Calculated properties

compound, space group, system, functional, remark, result, experimental value
Cd6SnO8, Fm-3m, -, MS1, doubtful: the gap is so narrow that the bands may be inverted, electron effective mass m* 0.16 m_e, -
WReS3Se, P3m1, -, vdW-DF2, -, D(E) averaged from about 0.2 eV below to about 0.2 eV above EF 0.772 states/eV per atom, -
indium gallium aluminum arsenide (InGa5Al2As8), R3m, -, PBEsol, -, average volume per atom 23 Å³ per atom, -
zinc-blende ZnTe, -, uniaxial strain ∥ [111]: +0.5%, CAM-B3LYP, -, calculated direct band gap 4.710 eV, "unstrained ZnTe (cubic, F-43m): band gap 2.26 eV (300 K)"
SrCu4Ag intermetallic, R3m, -, HSE06, -, D(E) averaged from about 0.4 eV below to about 0.4 eV above EF 0.326 states/eV per atom; Voigt–Reuss–Hill shear modulus 18.90 GPa; Young's modulus (Voigt–Reuss–Hill average) 51.19 GPa; highest zone-center phonon frequency of the computed cell 227.2 cm^-1; ν_VRH 0.354; isotropic aggregate VP 3.449 km/s, -
LaNiBi2 intermetallic, P4/nmm, -, r2SCAN, without LO-TO splitting, ω_max(Γ) 160 cm^-1, -
cesium rubidium lead bromide (Cs3RbPb4Br12), Pm, -, r2SCAN-L, doubtful: it includes the strain energy of another functional's geometry, mixing enthalpy with respect to Pnma CsPbBr3 and Pnma RbPbBr3 0.201 meV per atom, -
Ga5AlP2As4, R3, uniaxial strain ∥ [1-100]: +1.2%, SevenNet-0 (machine-learned potential), -, "E_strain 0.827 meV per atom; σ (uniaxial, tension positive) 0.974 GPa", -